DFT results

* ordered Ba0.5Sr0.25Ca0.25S (space group Cmmm, No. 65): WC calculated band gap 2.13 eV